{"compound": "zinc-blende silicon carbide", "system": "scandium-for-silicon substitution, defects of charge -1 at 1 × 10²⁰ cm⁻³, no scattering by free electrons or holes", "method": "PBEsol (partly with r2SCAN force constants) + T-matrix and Boltzmann transport", "remark": "the same calculation in r2SCAN missed its lab check on dopants that give free carriers; the defect's scattering is probably a little low; may not be converged in the phonon mesh; from a small supercell, whose images affect the defect strongly", "reduction in lattice thermal conductivity at 300 K [%]": 51, "Δ(1/κ) at 300 K [m K/kW]": 2.2}